Simulation summary

We ran DFT-r2SCAN on Ca2PdZnP2 (P-6m2) and found that its theoretical band gap is 0.00 eV.